Calculations on MoOF4 adsorbed on a full inhibitor layer of acetylacetone (enol) (bound by Hacac → C5H7O2* + ½ H2; 3.3 per nm²) on bare (110) face of molybdenum (1.54 nm² cell) with optB88-vdW//r2SCAN+rVV10 (remark: not checked against measurements; the adsorbed precursor is ionized, so this holds only at about one per cell) yield a molecular adsorption energy (negative if bound) of -1.27 eV.
With harmonic transition-state theory on RPBE//rev-vdW-DF2, we obtain for cyclo[CH(O)CHCHCHCHCH](ads) + O(ads) → cyclo[CCH(O)CHCHCHCH](ads) + OH(ads) on Ru(10-11) a log10 of the forward rate constant in s⁻¹ (200 °C, per site at unit coverages) of -3.4, a log10 of the forward rate constant in s⁻¹ (300 °C, per site at unit coverages) of -0.5, a log10 of the forward rate constant in s⁻¹ (400 °C, per site at unit coverages) of 1.5 and a log10 of the backward rate constant in s⁻¹ (300 °C, per site at unit coverages) of 5.2.
Calculations on the V<sub>O</sub>-In<sub>Hf</sub> associate in monoclinic HfO<sub>2</sub> (P2<sub>1</sub>/c) (charge 0, spin 1/2, on the O site with 3 Hf at a mean 2.08 Å, about C1 symmetry, nucleus: O with 3 Hf at 2.10 to 2.21 Å and 1 In at 2.29 Å, 2.29 Å from the atom with the most spin) with DFT-HSE06 (remark: this charge is never the stable one) yield a net p spin on the atom (in its PAW sphere) of 0.015 electrons.
Calculations on gaseous Au(N2) (name: (dinitrogen)gold) with B2GP-PLYP-D3(BJ)//ωB97X-D3(BJ) (remark: not checked against measurements) yield a vertical ionization energy of 9.11 eV, an adiabatic ionization energy (the cation is rearranged) of 8.13 eV, a vertical electron affinity of 2.14 eV, an adiabatic electron affinity of 2.16 eV and an anion vertical detachment energy of 2.18 eV.
Calculations on tetraisopropoxohafnium adsorbed on amorphous Al2O3 with 7.2 OH per nm² (2.22 nm² cell) with HSE06-D3(BJ)//r2SCAN+rVV10 (remark: not checked against measurements; includes a surface proton's move; one patch of a glass that a learned potential made; the slab has a lower form) yield a molecular adsorption energy (negative if bound) of -2.76 eV.
Calculations on a Cl atom (in Cl3H2MoO2; bonded to Mo; one of 3 alike) of the adsorbed product of the step O-MoOCl3* + H2O → O-MoCl3(OH)2* (earlier: MoOCl4 binds at O-H and loses Cl as HCl) on hydroxylated α-cristobalite SiO<sub>2</sub>(101) (single silanols, 4.9 OH/nm²) (coverage 0.61 per nm²) with PBEsol ΔSCF on r2SCAN+rVV10 geometries (remark: its lab check passed, but had no case like this; the product may have lower forms) yield a core-level Cl 2p3/2 binding energy (from the vacuum level of the adsorbate-free surface, calibrated to one measured line) of 204.73 eV.
With DFT-r2SCAN, we obtain for S-doped InP (F-43m, 7.3×10²⁰ cm⁻³, 3.7% of P sites substituted) (periodic array of neutral dopants, at the undoped r2SCAN+rVV10 lattice, no spin-orbit coupling) (remark: not checked against measurements; the Fermi level is uncertain; the sampled k-points may miss some valleys) a Fermi level above the conduction band edge of 1.019 eV.
Calculations on a polar o-phase (Pca21) Hf<sub>0.5</sub>Zr<sub>0.5</sub>O<sub>2</sub> (111) film with 3 layers of metal ions and vacuum on both sides (polar axis c, Hf and Zr in alternate planes, with 4 × (O replaced by 2 F) on each face per 45 Å² cell) with HSE06 on r2SCAN+rVV10 geometries (remark: not checked against measurements) yield an energy of the crystal that it was cut from relative to the bulk monoclinic (P21/c) phase of 66.5 meV per cation.